Simulation summary

compound; space group; case; measured; method; computed bandgap [eV]
Ba2MnNbO6; Fm-3m; spins alternating (001) planes; -; GGA-PBEsol; 0.00
SnGe; Amm2; -1.5% uniaxial strain along [100]; -; GGA-PBEsol; 0.00
PdV5; C2/m, no. 12; biaxially strained by -2.25% in the (001) plane, cell otherwise fixed; -; HSE06; 0.00
CuK4RbAs2; R-3m, no. 166; -; -; M06-HF; 5.26
Al2LiB6; P6/mmm, no. 191; -; -; SCAN; 0.00
CaMg3Hf4Co6; Pm; -; -; HISS; 0.00
tetragonal bismuth titanate; -; under an applied pressure of 2.5 GPa; Bi4Ti3O12 (phase not stated) at ambient pressure: band gap = 3.1 eV; r2SCAN0; 4.11
Bi3O4Cl; P4/mmm, no. 123; -; Bi3O4Cl (phase not stated): optical gap = 2.79 eV (powder); DD-RSH-CAM; 2.44
ThK4S4; C2/m, no. 12; -; -; HSE06; 3.00
CoAu2MgC; P4/mmm, no. 123; in the MgRh2CoC lattice; -; r²SCAN; 0.00
Ga2NbHf2; P4/mbm, no. 127; -; -; HSE06; 0.00
2H-zinc selenide; -; -2.25% uniaxial strain parallel to [1-100]; unstrained ZnSe (wurtzite, P63mc): band gap = 2.8 eV (300 K, direct); GW (G0W0@HSE06); 2.82
CoCu2I4; Fmm2, no. 42; (001) plane strained biaxially by +0.75%; -; GGA-PBEsol; 0.26
MnHfC; P-62m, no. 189; -; -; HSE03; 0.00
Pt2PdSb2; R-3m, no. 166; -; -; LDA; 0.00
NpAsTe; P4/nmm, no. 129; +3% uniaxial strain parallel to [001]; -; HSE06; 0.00